Calculated properties

Compound; Case; Method; Remark; log₁₀ of the uptake selectivity ratio, TiN(100) over Al2O3, at 150 °C; log₁₀ of the uptake selectivity ratio, TiN(100) over Al2O3, at 250 °C; log₁₀ of the uptake selectivity ratio, TiN(100) over Al2O3, at 350 °C
TiN(100) (bare) versus OH-terminated a-Al2O3 at 7.2 per nm²; "initial uptake of tricarbonyl(cycloheptatriene)molybdenum after the inhibitor acetic acid (100 Pa; a full layer wherever it stays), P_prec = 10 Pa"; transition-state theory on r2SCAN+rVV10 (no better than guessing on published processes); "this method missed its lab check on sticking probabilities; first steps on ideal surfaces, not a film's selectivity; one patch of a glass that a learned potential made; the slab has a lower form; this approach missed its lab check on selectivity; uptake on Al2O3 is rough; uptake on TiN(100) may be too low"; -30.4; -25.1; -21.4